Calculated properties

compound  space group  case  theory  remark  result
triclinic O10 Sn4 Ti1  P-1  (112) surface  r²SCAN  -  surface energy 1.10 J/m²
orthorhombic Ge7 O16 Sn1  Pmmm  neutral O vacancy (VO)  HSE  -  change of the net moment by a vacancy 0.00 μB
tetragonal Ag1 Ni2 Zr2  P4/mbm  (100) surface, no spin  r²SCAN  -  work function 4.16 eV
monoclinic Bi1 Sb7 Te12  C2/m  Ca replacing Sb (CaSb)  the study of a defect (r2SCAN+rVV10, against HSE06's band edges)  -  defect's formation energy in mid-gap, under the growth that favours it 0.13 eV
ErBiO3  Ibca  -  HSE  4f levels left out  theoretical least direct gap 3.13 eV; theoretical band gap with spin-orbit coupling 2.86 eV
monoclinic In2 Mg2 Te5  C2  -  r2SCAN+rVV10  -  shear modulus 13 GPa; Young's modulus 34 GPa
orthorhombic Ag1 Cs1 Te3 Zr1  Cmcm  (011) surface  r2SCAN+rVV10  -  work function 4.22 eV
orthorhombic In1 Pd3 Sr3  Cmcm  -  r²SCAN  -  density 6.25 g/cm³; energy above competing phases 26 meV/atom; cohesive energy 3.52 eV/atom; states at Fermi level 0.52 per eV per atom